Crystal & System & Theory & Remark & Coverage-induced shift of the transition-state energy from its clean-surface value, both relative to the gas phase [eV] \\
\hline
dissociation of adsorbed Co(CH2CHCH2)(CO)3 into adsorbed Co(CH2CHCH)(CO)3 and H on the Co-covered, Si-terminated CoSi2(111) surface (6.1 Co nm⁻²) & supercell area of 1.49 nm² & rev-vdW-DF2 & this method missed its lab check on clean surfaces' barriers; it binds differently on the clean surface; further bonds break past the saddle & -0.91 \\
reaction Rh(EtCp)(chd)* → Rh(cyclo[C(CHCH3)CHCHCHCH])(chd)* + H* on Rh(111) precovered with 7.6 O per nm² & 1.57 nm² cell, chd: 1,3-cyclohexadiene & r2SCAN+rVV10//rev-vdW-DF2 & the same calculation in rev-vdW-DF2 missed its lab check on clean surfaces' barriers; the layer has a lower arrangement that the search missed; the barrier may be too high, as the path starts above the reactants' lowest state; counts from the reactant's rearranged layer; the top may be too high, as its layer is in a higher form than the reactant's; the search may have missed a lower arrangement of the layer; the slab's lower magnetic state isn't used; it binds differently on the clean surface & 0.42 \\
*CH3CH2I → *C2H5 + *I on (CH3)3CN*-precovered Mo(110), 2.9 (CH3)3CN* nm⁻² & supercell area of 1.75 nm² & RPBE//rev-vdW-DF2 & the clean surface's cell may differ in width & 1.31 \\
reaction chd* → cyclo[CH2CHCHCHCHCH]* + H* on Ir(111) precovered with 1.9 hfac per nm² & 1.61 nm² cell, chd: 1,3-cyclohexadiene, hfac: hexafluoroacetylacetonate & RPBE//rev-vdW-DF2 & the clean surface's cell may differ in width & 0.80 \\
elementary step HCOOH* → HCOO* + H* over Ru(10-15) in the presence of 1.8 adsorbed PhEt molecules per nm² & 1.69 nm² cell, PhEt: ethylbenzene & RPBE//rev-vdW-DF2 & the clean surface's cell may differ in width & 0.36 \\
adsorbed Si3H8 → adsorbed SiH3SiH2SiH2 + adsorbed H on Co/Si-terminated CoSi(100) bearing 0.6 iPr-dad ligands per nm² & 1.56 nm² cell, iPr-dad: 1,4-diisopropyl-1,4-diazabutadiene & rev-vdW-DF2 & this method missed its lab check on clean surfaces' barriers; the clean surface's value is doubtful; the clean surface's cell may differ in width & 0.10 \\
hydrogen transfer to the surface (SiH3N(CH3)2* → SiH2N(CH3)2* + H*) on tetragonal WSi2(112) with Si termination and an initial Si adatom density of 14.5 nm⁻² & supercell area of 1.24 nm² & rev-vdW-DF2 & this method missed its lab check on clean surfaces' barriers; the search may have missed a lower arrangement of the layer; it binds differently on the clean surface & 0.57 \\
reaction Cu(Me-amd)* → Cu* + Me-amd* on Al-terminated θ-CuAl2(001) precovered with 6.2 C2H5 per nm² & 1.46 nm² cell, Me-amd: N,N'-dimethylacetamidinate & rev-vdW-DF2 & this method missed its lab check on clean surfaces' barriers; the layer has a lower arrangement that the search missed; the barrier may be far too high, as the path may not begin at the reactant's lowest pose; the saddle has no imaginary mode on a rigid slab; the surface itself rearranges; the clean surface was searched harder than the layer & 2.01 \\
the reaction AlH3(N(CH3)3)* → AlH2(N(CH3)3)* + H* on Al-terminated Al3Ti(110) precovered with 15.0 F per nm² & 1.4 nm² cell & r2SCAN+rVV10//rev-vdW-DF2 & the same calculation in rev-vdW-DF2 missed its lab check on clean surfaces' barriers; the layer has a lower arrangement that the search missed; the barrier may be far too high, as the path may not begin at the reactant's lowest pose; the surface itself rearranges; counts from the reactant's rearranged layer; the top may be too high, as its layer is in a higher form than the reactant's; may include a further rebuilding of the surface; it binds differently on the clean surface & 1.85 \\
reaction RhCl(CO)* → RhCl* + CO* on Si-terminated MnP-type RhSi(011) (axes b < a < c) precovered with 3.8 Cl per nm² & supercell area of 1.58 nm² & RPBE//rev-vdW-DF2 & the barrier may be too high, as the path starts above the reactants' lowest state; the saddle has no imaginary mode on a rigid slab; the clean surface was searched harder than the layer & 0.57 \\
reaction SiH2I2* → SiHI2* + H* on Si-terminated IrSi(011) (axes b < a < c) precovered with 4.4 PF3 per nm² & supercell area of 1.57 nm² & optB88-vdW//rev-vdW-DF2 & the same calculation in rev-vdW-DF2 missed its lab check on clean surfaces' barriers; the barrier may be too low, as DFT didn't follow the whole path; it binds differently on the clean surface & 1.66 \\
Langmuir–Hinshelwood step RuCl2(CO)3* + H* → RuCl(CO)3* + HCl* on H-precovered (13.0 H per nm²), Al-terminated RuAl(100) & supercell area of 1.07 nm² & rev-vdW-DF2 & this method missed its lab check on clean surfaces' barriers; only an estimate, as no saddle converged; the clean surface's value is doubtful & 0.05 \\
the reaction SiH2Cl2* → SiHCl2* + H* on Si-terminated TaSi2(10-12) precovered with 7.9 CH3O per nm² & 1.53 nm² cell & optB88-vdW//rev-vdW-DF2 & the same calculation in rev-vdW-DF2 missed its lab check on clean surfaces' barriers; the layer has a lower arrangement that the search missed; the surface itself rearranges; counts from the reactant's rearranged layer; the top may be too high, as its layer is in a higher form than the reactant's; the search may have missed a lower arrangement of the layer; may include a further rebuilding of the surface; the barrier may be too low, as DFT didn't follow the whole path; it binds differently on the clean surface & 0.98 \\
the reaction Al(CH3)2Cl* → Al(CH3)2* + Cl* on Al/Ni-terminated NiAl(110) precovered with 3.0 (EtCp) per nm² & 1.64 nm² cell & rev-vdW-DF2 & this method missed its lab check on clean surfaces' barriers; getting through the layer probably has a higher barrier; it binds differently on the clean surface; the clean surface's cell may differ in width & 1.13 \\
transfer of one chlorine atom from AlCl3* to the surface, leaving AlCl2*, on Al/Ir-terminated IrAl(110) with Ir preadsorbed at an areal density of 15.6 nm⁻² & supercell area of 1.02 nm² & rev-vdW-DF2 & this method missed its lab check on clean surfaces' barriers; the clean surface's value is doubtful & -0.20 \\
Nb(CH3)3Cl2(ads) → Nb(CH2)(CH3)2Cl2(ads) + H(ads) on NbSi2(10-12) (Si termination, Si precoverage 13.7 nm⁻²) & supercell area of 1.53 nm² & r2SCAN+rVV10//rev-vdW-DF2 & the same calculation in rev-vdW-DF2 missed its lab check on clean surfaces' barriers; the layer has a lower arrangement that the search missed; it binds differently on the clean surface & 1.66 \\
the reaction TiCpCl3* + H* → TiCl3* + CpH* on Si-terminated C54-TiSi2(111) precovered with 13.9 H per nm² & 1.36 nm² cell & optB88-vdW//rev-vdW-DF2 & the same calculation in rev-vdW-DF2 missed its lab check on clean surfaces' barriers; the barrier may be too high, as the path starts above the reactants' lowest state; the surface itself rearranges; the layer rearranges into a higher form than its reference, and a lower one may exist; may include a further rebuilding of the surface; the clean surface's value is doubtful; only an estimate, as no saddle converged; further bonds break past the saddle & 2.31 \\